- Ti6SnSb2 (#189): PBEsol B0 122 GPa
- Zn5SSe3Te (R3m): Stillinger-Weber (force field) B0 81 GPa
- Rb2CuAgHfTe4 (#21): PET-OMat-S (machine-learned potential) B0 18 GPa
- Sc4P3S (#65): PET-MAD-S 1.6 (machine-learned potential) B0 93 GPa
- Nb5Tl (#65): PET-OMat-S (machine-learned potential) B0 155 GPa
- Mn5Si (#123): PBEsol B0 268 GPa
- Hf2FeCoNi5 (#2): MACE-MPA-0 (machine-learned potential) B0 174 GPa
- NiPdAuZn (#47): PBEsol B0 178 GPa
- ordered ZnTe0.25Se0.75 (#107): r²SCAN+rVV10 B0 25 GPa
- BaSrIn (#216): MACE-MPA-0 (machine-learned potential) B0 12 GPa
- Pt3Te2 (#155): PET-MAD-S 1.6 (machine-learned potential) B0 116 GPa
- FePtCuNi2 (#6): MACE-MPA-0 (machine-learned potential) B0 177 GPa
- Mo2CoRh3Cu2 (C222): SevenNet-l3i5 (machine-learned potential) B0 203 GPa
- CoNi3Cu2 (P-3m1): PBEsol B0 206 GPa
- MgHg2Se2S (#1): PBEsol B0 52 GPa
- MnCoNi2 (#123): PBEsol B0 206 GPa